When Co₃Ga₂ [R3̄m, #166] is calculated with r²SCAN+DMFT at 600 K with a fixed double counting, the magnetic ions' share of the states at the poorer edge of the gap by DMFT, taken as 0 if there is no gap or a wide band sets it is 0.00 %. When CaCoBH(001) [P4/nmm, #129] (treated as non-magnetic) is calculated with r2SCAN, the ionization energy is 3.05 eV. When NaMoSi₂O₆ [C2/c, #15] is calculated with r2SCAN, the largest atomic moment is 1.47 μB, the magnetisation is 0.00 T and the lead of parallel spins over the best other order is -212 meV per magnetic atom. We ran r²SCAN+rVV10 on Zn₂Sc₂S₅ [Cc, #9] and found that its density is 3.42 g/cm³, its energy above competing phases is 37 meV/atom and its cohesive energy is 4.65 eV/atom.